{"compound": "ordered In0.5Ga0.5Sb(11-20) slab", "space_group": "P3m1, #156", "system": "film 4.5 angstroms in thickness", "method": "PBEsol", "avg. NN distance rNN [Å]": 2.649, "extent of the slab's atomic coordinates along the surface normal [Å]": 3.028, "smallest interatomic separation [Å]": 2.605}